Simulation summary

| compound | space group | system | method | result |
|---|---|---|---|---|
| Al<sub>10</sub>NiCo<sub>3</sub>Ti<sub>2</sub> | No. 38 | - | r2SCAN | mean atomic volume 14 Å³ per atom |
| hexagonal silver nickelate | No. 194 | neutral Ni-site vacancy, 32-atom supercell | HSE06 | total spin moment per cell 4 Bohr magnetons |
| Zr2Cu2GeSiSb2 | P-4m2 | neutral Zr-on-Ge antisite, 32-atom cell | r2SCAN | density of electronic states g(E) within roughly 0.4 eV on either side of the Fermi level 0.359 states/eV per atom |
| PbTi<sub>4</sub>SiN<sub>2</sub> | No. 10 | - | MACE-MPA-0 (machine-learned potential) | excess enthalpy over a mechanical mixture of R-3m Ti<sub>2</sub>PbN and R-3m Ti<sub>2</sub>SiN 39.18 meV atom⁻¹ |